Calculations on a (10-10) surface slab of Au1 Cu1 Sb2 (≈11-Å-thick layer) with PBE+D3 (remark: doubtful) yield a density of states within about 0.2 eV of the Fermi level of 0.313 states/eV per atom.